DFT results

compound  space group  case  theory  net moment [μB/atom]
VSnSe4  P-3m1  +2.4% [1-100]/[0001] shear strain  PBE+D3(BJ)  0.18